Crystal  Case  Functional  Remark  Result
ferroelectric Pca21-phase ZrO2 with uncompensated V_O (1.56% of O sites)  stress-free, Zr32O63 cell  r2SCAN+rVV10  -  effective number of nearest neighbors of Zr 6.6; mean bond length at Zr sites 2.145 angstrom; effective number of nearest neighbors of O 3.4; mean bond length at O sites 2.144 angstrom
initially bare rutile-phase TiO2(110) with O replaced by F (2 F per O) at an areal density of 1.7 O nm⁻²  reaction O(surface) + F2(g) → 2 F(surface) + 1/2 O2(g), 1.15 nm² cell  HSE06//r2SCAN+rVV10  not checked against measurements; a rebuilt layer, which a real surface needn't reach; sensitive to the slab's thickness  mean reaction energy between zero coverage and this coverage -4.94 eV
the gas-phase dissociative electron attachment e⁻ + Ru(allyl)2 → Ru(allyl)⁻ + allyl  -  PBE0-D3(BJ)//ωB97X-D3(BJ)  not checked against measurements; a ground state's spin is unsure; lacks the spin-orbit correction  thermochemical threshold at 0 K 2.69 eV
an extra Na atom in silicon-rich hydrogenated amorphous silicon nitride (SiN:H) with 13% H  mean over cells' lowest sites  DFT (r2SCAN)  not checked against measurements; the glass is a bond-switching model; charge or spin leaves the guest in some cells  E(+1/0) - E_VBM 1.88 eV